With CCSD(T)//ωB97X-D3(BJ), we obtain for the homogeneous gas reaction in which InCl$_3$ and AlH(CH$_3$)$_2$ swap ligands to yield InHCl$_2$ and Al(CH$_3$)$_2$Cl (remark: not checked against measurements) an enthalpy of reaction at 298 K of -81.5 kJ/mol. With r²SCAN+rVV10, we obtain for SiO$_2$(101) (α-cristobalite, 4.9 single silanols per nm² as prepared) after adsorption of HF to a coverage of 1.2 per nm² (1.63 nm² cell) an initial mean Bader charge on lifted surface O with 1 bonds to added H of -1.46 e and an average Bader atomic charge after the modification, for lifted surface O bonded to 1 of the added H of -1.19 e. With r2SCAN, we obtain for an O vacancy in amorphous InGaZnO4 (cooled at 270 K/ps) (168-atom sample no. 6, Fermi level at the conduction band minimum, against ½O2) (remark: a learned potential made the glass; not checked against measurements) a min. E$_f$ over sites (charge state +2) of 1.89 eV and a min. E$_f$ over sites (charge state 0) of 2.56 eV. Calculations on a 3-layer stack of H-MoTe2 in AbA BcB AbA stacking (sites lettered from the bottom, anions in capitals, doped by two symmetric gates, carriers at 300 K, atoms held fixed) with rev-vdW-DF2 with spin-orbit coupling (remark: not checked against measurements) yield a share of the conduction electrons in layer 1 from the bottom at n$_{2D}$ = 1×10¹³ cm⁻² of 0.31, a share of the conduction electrons in layer 2 from the bottom at n$_{2D}$ = 1×10¹³ cm⁻² of 0.38, a share of the conduction electrons in layer 3 from the bottom at n$_{2D}$ = 1×10¹³ cm⁻² of 0.31, a share of the conduction electrons in layer 1 from the bottom at n$_{2D}$ = 3×10¹³ cm⁻² of 0.33, a share of the conduction electrons in layer 2 from the bottom at n$_{2D}$ = 3×10¹³ cm⁻² of 0.34 and a share of the conduction electrons in layer 3 from the bottom at n$_{2D}$ = 3×10¹³ cm⁻² of 0.33. Calculations on Pca2₁ Hf$_{0.75}$Zr$_{0.25}$O$_2$ with 6.25% La on cation sites, compensated by vacancies on 1.56% of O sites (stress-free, one quasi-random Hf23Zr7La2O63 cell) with PBEsol (remark: not checked against measurements) yield a cell length a of 5.265 angstrom, a lattice constant b of 5.052 angstrom and a unit-cell parameter c of 5.094 angstrom. With RPBE on r²SCAN geometries, we obtain for Ni migration by the vacancy mechanism in WSi2 in I4/mmm (on Si's site, paired with a vacancy of Si, rich limits set by the pure elements or spontaneous vacancies, ignoring other compounds) (remark: the same calculation in r2SCAN missed its lab check; may not be converged with the cell's size; a lower, disordered structure isn't counted; diffusion in real samples may be far faster) an activation energy of diffusion with equilibrium vacancies, W-rich of 2.20 eV and an activation energy of diffusion with equilibrium vacancies, Si-rich of 2.65 eV. Calculations on (111) cleavage with Sb replacing Si atoms at the fracture plane in silicon (Si) in Fd$\bar{3}$m (1.95 Sb per nm² or 1 per 4 primitive cells of the plane, neutral cell, cut between atomic planes 2.36 Å apart, with Sb on the relaxed surface after cleaving) with r2SCAN (remark: may depend on the slab's thickness; may be a surface state) yield an E$_{vac}$ − E$_{HOMO}$ for the surface with Sb of 4.86 eV. With PBEsol on rescaled r²SCAN geometries, we obtain for the carbon interstitial in platinum dialuminide (PtAl$_2$) in Fm$\bar{3}$m (most stable site, C next to 1 Pt and 4 Al, host Pt displaced off the lattice sites, C taken from diamond) (remark: not checked against measurements; a lower, broken-up form of the interstitial isn't counted) a solution energy without ZPE correction of 2.88 eV. Calculations on the gas-phase ion-pair formation e⁻ + GaBr3(NCMe) → GaBr3⁻ + MeCN⁺ + e⁻ (NCMe: acetonitrile) with PBE0-D3(BJ)//ωB97X-D3(BJ) (remark: not checked against measurements) yield a 0 K thermochemical threshold energy of 10.56 eV. With HSE06, we obtain for gadolinium and tantalum co-doped ZrO$_2$, monoclinic P21/c polymorph, 3.12% and 3.12% of cation sites respectively (stress-free, one quasi-random Zr30GdTaO64 cell) (remark: not checked against measurements) a mean optical dielectric constant of 4.52. Calculations on gaseous CF2Br2 (name: dibromodifluoromethane) with B2GP-PLYP-D3(BJ)//ωB97X-D3(BJ) (remark: not checked against measurements) yield an adiabatic electron affinity (EA_a) of 1.21 eV and a VDE (anion) of 2.93 eV. With LC-ωPBE-D3(BJ)/SMD//B3LYP-D4, we obtain for the aqueous cleavage of the Si-N bond of SiF3-N(SiH3)2 (a cluster model of silicon nitride) by water (helped by NH4⁺) (3 further explicit waters, etchant at 1 mol/L, an alternative to the lowest path found, associative path) (remark: this method missed its lab check; ωB97M-V's Si-N barriers are far below those from measured etch rates) a ΔG‡ at 25 °C (maximum rise in G from the reactants or any prior minimum) of 42.0 kJ/mol. Calculations on bis(ethylcyclopentadienyl)ruthenium adsorbed on a full inhibitor layer of aniline (bound by aniline → C6H6N* + ½ H2; 2.0 per nm²), less one molecule per cell, on clean W(110) (1.48 nm² cell) with transition-state theory on rev-vdW-DF2//r²SCAN+rVV10 (remark: not checked against measurements; with estimated vibrations) yield an Arrhenius activation energy of molecular desorption at 250 °C of 3.19 eV, a log10(k$_{des}$/s⁻¹) for molecular desorption at 150 °C of -19.4, a log10(k$_{des}$/s⁻¹) for molecular desorption at 250 °C of -12.0 and a log10(k$_{des}$/s⁻¹) for molecular desorption at 350 °C of -7.1. With r²SCAN+rVV10, we obtain for the reaction HfCl4 → HfCl3* + Cl* at a full inhibitor layer of acetic acid (bound by AcOH + OH* → C2H3O2* + H2O; 6.7 per nm²), less one molecule per cell, on OH-terminated amorphous HfO$_2$ (6.7 OH nm⁻²) (1.19 nm² cell) (remark: not checked against measurements; one patch of a glass that a learned potential made) an E(adsorbed products) − E(separated reactants) of -0.55 eV. Calculations on the reactant complex of the gas-phase abstraction Cu(iPr-amd) + CH3 → Cu(CH3CH(CH3)NC(CH3)NC(CH3)CH3) + CH4 (doublet; iPr-amd: N,N'-diisopropylacetamidinate) with ωB97M-V//ωB97X-D3(BJ) (remark: not checked against measurements) yield an enthalpy at 298 K with respect to the infinitely separated reactants of -98.1 kJ/mol. With transition-state theory on PBE0-D3(BJ), we obtain for the gas-phase reaction SiCl3(NHiPr) → SiHCl3 + HN=CMe2 (remark: not checked against measurements) a log10(k∞/s⁻¹) at 200 °C of -17.2, a log10(k∞/s⁻¹) at 300 °C of -12.0 and a log10(k∞/s⁻¹) at 400 °C of -8.3.